{"formula": "L11 CuPt", "case": "under uniaxial strain of +1% in the [0001] direction", "xc": "MEAM (force field)", "strain energy [meV atom⁻¹]": 0.563, "uniaxial stress (tension positive) [GPa]": 1.303}
{"formula": "W2NbTaS8", "sg": "P1, triclinic", "case": "-1% (100) biaxial strain", "xc": "r2SCAN+D3(BJ)", "strain energy [meV atom⁻¹]": 3.640, "average in-plane stress (tensile positive) [GPa]": -3.054}
{"formula": "Zn3MgSe4", "sg": "P3m1, trigonal", "case": "+1.5% (0001) biaxial strain", "xc": "DFT-LDA", "strain energy [meV atom⁻¹]": 3.658, "average in-plane stress (tensile positive) [GPa]": 1.799}
{"formula": "Ga4CdMgO8", "sg": "F-43m, cubic", "case": "under uniaxial strain of +2% in the [110] direction", "xc": "MACE-MPA-0 (machine-learned potential)", "strain energy [meV atom⁻¹]": 2.332, "uniaxial stress (tension positive) [GPa]": 3.270}
{"formula": "osbornite (TiN)", "case": "+2% (110) biaxial strain", "xc": "GFN1-xTB (tight binding)", "strain energy [meV atom⁻¹]": 9.246, "average in-plane stress (tensile positive) [GPa]": 7.515}
{"formula": "GaIn3Ag3Au", "sg": "Amm2, orthorhombic", "case": "-1% (010) biaxial strain", "xc": "PET-OMat-S (machine-learned potential)", "strain energy [meV atom⁻¹]": 1.022, "average in-plane stress (tensile positive) [GPa]": -0.830}
{"formula": "Ti2WNbO8", "sg": "Immm, orthorhombic", "case": "under uniaxial strain of +4.5% in the [100] direction", "xc": "CHGNet 0.3.0 (machine-learned potential)", "strain energy [meV atom⁻¹]": 10.68, "uniaxial stress (tension positive) [GPa]": 6.456}
{"formula": "HfO2", "sg": "Pca2_1, orthorhombic", "case": "biaxially strained by +2.4% in the (001) plane, cell otherwise fixed", "xc": "GGA-PBEsol", "remark": "doubtful", "strain energy [meV atom⁻¹]": 19.47}
{"formula": "Ti6CN5", "sg": "C2/m", "case": "+2% biaxial strain in the (100) plane", "xc": "GFN1-xTB (tight binding)", "strain energy [meV atom⁻¹]": 10.24, "average in-plane stress (tensile positive) [GPa]": 7.673}
{"formula": "Ti3ZrSi8", "sg": "C222, orthorhombic", "case": "under uniaxial strain of -1% in the [100] direction", "xc": "PET-OMat-S (machine-learned potential)", "strain energy [meV atom⁻¹]": 1.118, "uniaxial stress (tension positive) [GPa]": -2.452}
{"formula": "TaSi7C8", "sg": "R3m", "case": "+2.4% uniaxial strain along [0001], other dimensions held", "xc": "PET-MAD-S 1.6 (machine-learned potential)", "strain energy [meV atom⁻¹]": 9.094, "uniaxial stress (tension positive) [GPa]": 11.07}
{"formula": "Zn5MgO6", "sg": "P31m, trigonal", "case": "biaxially strained by +2% in the (10-10) plane, cell otherwise fixed", "xc": "DFT-LDA", "strain energy [meV atom⁻¹]": 9.599, "average in-plane stress (tensile positive) [GPa]": 6.547}
{"formula": "SnCd2Ag4Mg", "sg": "R-3m, rhombohedral", "case": "-1.5% axial strain along [0001] at fixed cross-section", "xc": "MACE-MPA-0 (machine-learned potential)", "strain energy [meV atom⁻¹]": 1.288, "uniaxial stress (tension positive) [GPa]": -1.425}
{"formula": "Ga2In2SSe3", "sg": "P3m1, trigonal", "case": "under uniaxial strain of -3% in the [11-20] direction", "xc": "PBE+D3(BJ)", "strain energy [meV atom⁻¹]": 5.359, "uniaxial stress (tension positive) [GPa]": -2.254}
{"formula": "SnGe2Se3", "sg": "P-3m1", "case": "+1% biaxial strain in the (0001) plane", "xc": "MACE-MPA-0 (machine-learned potential)", "strain energy [meV atom⁻¹]": 0.951, "average in-plane stress (tensile positive) [GPa]": 0.632}
{"formula": "Ge3Si3N8", "sg": "R-3m", "case": "+0.5% biaxial strain in the (0001) plane", "xc": "SevenNet-0 (machine-learned potential)", "strain energy [meV atom⁻¹]": 0.959, "average in-plane stress (tensile positive) [GPa]": 3.252}